First-principles data

Within r2SCAN+D3(BJ), Sc2AsPSe8 (C2) is found to have an enthalpy of formation of -0.74 eV atom⁻¹.